- Ir(111) with a quarter monolayer of O adsorbed at fcc hollows in a (2×2) pattern, surface Ir atom (bonded to 9 Ir, and to Al of the adsorbate; 1.2 Å below the adsorbate-free surface's top heavy atom) beside reacted AlMeCl2 (split into AlCl2 (on Ir and O) and CH3 (on O)), 0.98 nm⁻² coverage: r2SCAN+rVV10 (remark: other products may be lower) minimum bond distance r_min(Ir–Ir) 2.64 angstrom, maximum Ir–Ir bond length 2.78 angstrom, r(Ir_surf–Al_ads) 2.46 angstrom